First-principles data

Formula & Space group & Case & Functional & Remark & Result \\
\hline
BaLaPd₂P₂ & #164 & - & HSE & without LO-TO splitting & highest Γ-point phonon frequency 264 cm-1 \\
Al₂NP & #160 & -1.2% biaxial strain in the (0001) plane & SCAN0 & - & calculated energy band gap 1.1 eV \\
LaGe2 & R-3m & - & GGA-PBEsol & - & volume 25 Å^3/atom \\
InB3N3As & P3m1 & - & HSE & doubtful: it relaxed to a cell whose proportions differ from the given one's by over 8% & calculated energy band gap 0.0 eV \\
Sc₃Ag₂Zn & #123 & - & r²SCAN & - & density of states within about 0.2 eV of the Fermi energy 0.726 states/eV per atom; isotropic shear modulus μ (Hill approximation) 39.71 GPa; VRH Young's modulus 103.3 GPa; C11 120.0 GPa; C12 66.97 GPa; C13 71.41 GPa \\
ZnAl₃ & #139 & - & HSE & doubtful: it includes the strain energy of another functional's geometry & formation energy per atom 0.0 eV per atom \\
NbSi & #225 & - & LDA & doubtful: it includes the strain energy of another functional's geometry & formation energy per atom -0.3 eV per atom \\
Cu₂CdSiO₄ & #12 & - & PBE0 & without LO-TO splitting & highest Γ-point phonon frequency 782 cm-1 \\